DFT results

r2SCAN meta-GGA gives Cu substituting for Si at the Σ5 (210)[001] symmetric tilt grain boundary in diamond-cubic Si (substituting for Si 0.8 Å from the boundary plane, charge 0, one solute atom per 0.99 nm²) (remark: not checked against measurements) a solute binding energy relative to a substitutional site in bulk Si, negative if bound of -0.78 eV.